When a neutral Al-on-In antisite defect (next to 4 Sb) in In$_{3}$Al$_{3}$P$_{2}$Sb$_{4}$ (space group P1, triclinic) (pure-element reservoirs, 24-atom supercell) is calculated with GGA-PBEsol, the ΔE$_{f}$ is -0.4 eV.
When Mg$_{7}$In (space group C2/m, monoclinic) is calculated with HISS, the near-Fermi-level density of states (DOS, window half-width ≈ 0.4 eV) is 0.346 states/eV per atom.